The reaction HfCp(NMe2)3 → C11H22HfN3* + H* (by C-H scission; HfCp(NMe2)3 = (cyclopentadienyl)tris(dimethylamido)hafnium) at a full inhibitor layer of isopropanol (bound by iPrOH → C3H7O* + ½ H2; 3.4 per nm²) on bare Cu(111) (1.48 nm² cell) was studied in optB88-vdW//r2SCAN+rVV10 (remark: not checked against measurements; the inhibitors move aside, over an unknown barrier), where its saddle-point energy relative to the isolated reactants equals 0.41 eV, its barrier height measured from the adsorbed state equals 1.27 eV and its inhibitor-induced shift in transition-state energy (inhibited minus uninhibited surface, each at its best site) equals 0.94 eV.
Within rev-vdW-DF2//r2SCAN+rVV10, the reaction [C6H5S]* + Mo(CO)6 → [C6H5S]Mo(CO)5* + CO at a full inhibitor layer of benzenethiol (bound by PhSH → C6H5S* + ½ H2; 2.8 per nm²) on TiN(100) (clean surface) (in-plane cell area 1.78 nm²) (remark: not checked against measurements; an unconfirmed saddle) is found to have a saddle-point energy relative to the isolated reactants of 0.81 eV.
Within rev-vdW-DF2//r2SCAN+rVV10, the reaction [C4H9S]* + Ru(EtCp)2 → EtCp* + [C4H9S]Ru(EtCp) (Ru(EtCp)2 = bis(ethylcyclopentadienyl)ruthenium) at a full inhibitor layer of butanethiol (bound by BuSH → C4H9S* + ½ H2; 6.1 per nm²), less one molecule per cell, on clean W(110) surface (in-plane cell area 1.48 nm²) (remark: not checked against measurements; from a constrained structure, not a true saddle; the reference layer relaxed to a lower form) is found to have a saddle-point energy relative to the isolated reactants of 5.73 eV and a barrier height measured from the adsorbed state of 6.27 eV.
The reaction Hf(NMe2)4 → HfC8H24N4(H)* (in which the surface's O-H bond parts, with what it took from the surface in brackets; Hf(NMe2)4 = tetrakis(dimethylamido)hafnium) at a full inhibitor layer of butanoic acid (bound by nPrCOOH + OH* → C4H7O2* + H2O; 5.0 per nm²) on a-HfO2 (6.7 OH/nm²) (in-plane cell area 1.19 nm²) was studied in r2SCAN+rVV10 (remark: not checked against measurements; a higher saddle may lie on the way; a surface atom is drawn up, over an unknown barrier; an unconfirmed saddle; one patch of a glass that a learned potential made), where its saddle-point energy relative to the isolated reactants equals 2.48 eV and its barrier height measured from the adsorbed state equals 3.18 eV.
The reaction Mo(CO)6 → Mo(CO)5* + CO at a full inhibitor layer of (dimethylamino)dimethyl(octyl)silane (bound by SiMe2(nOct)(NMe2) + H* → SiC10H23* + C2H7N; 2.8 per nm²), less one molecule per cell, on a-SiO2 (4.1 OH/nm²) (in-plane cell area 1.45 nm²) was studied in ωB97M-V//r2SCAN+rVV10 (remark: not checked against measurements; one patch of a glass that a learned potential made; the reference layer relaxed to a lower form; the slab has a lower form), where its saddle-point energy relative to the isolated reactants equals 0.91 eV, its barrier height measured from the adsorbed state equals 1.49 eV, its inhibitor-induced shift in transition-state energy (inhibited minus uninhibited surface, each at its best site) equals 0.70 eV, its E(adsorbed products) − E(separated reactants) equals 0.23 eV and its reaction energy between isolated reactants and isolated products equals 0.40 eV.
Within r2SCAN+rVV10, the reaction Hf(NMe2)4 → C8H23HfN4* + H* (by C-H scission; Hf(NMe2)4 = tetrakis(dimethylamido)hafnium) at a full inhibitor layer of (dimethylamino)dimethyl(octyl)silane (bound by SiMe2(nOct)(NMe2) → SiC12H28N* + ½ H2; 1.9 per nm²), less one molecule per cell, on bare Ru(0001) (1.57 nm² cell) (remark: not checked against measurements; an unconfirmed saddle; the inhibitors move aside, over an unknown barrier; the reference layer relaxed to a lower form) is found to have a saddle-point energy relative to the isolated reactants of -0.52 eV, a barrier height measured from the adsorbed state of 0.71 eV and an inhibitor-induced shift in transition-state energy (inhibited minus uninhibited surface, each at its best site) of 3.05 eV.
Within HSE06-D3(BJ)//r2SCAN+rVV10, the reaction O-H* + Hf(NMe2)4 → O-Hf(NMe2)3* + HNMe2 (Hf(NMe2)4 = tetrakis(dimethylamido)hafnium) at a full inhibitor layer of (dimethylamino)trimethylsilane (bound by SiMe3(NMe2) + H* → SiC3H9* + C2H7N; 2.5 per nm²), less one molecule per cell, on amorphous Si2N2O with 1.7 NH2, 3.4 OH and 3.4 NH per nm² (1.18 nm² cell) (remark: not checked against measurements; its edge-sharing tetrahedra may be unusually reactive; one patch of a glass that a learned potential made; the slab has a lower form) is found to have a saddle-point energy relative to the isolated reactants of -0.27 eV, a barrier height measured from the adsorbed state of 0.66 eV, an inhibitor-induced shift in transition-state energy (inhibited minus uninhibited surface, each at its best site) of 1.19 eV, an E(adsorbed products) − E(separated reactants) of -1.36 eV and a reaction energy between isolated reactants and isolated products of -0.76 eV.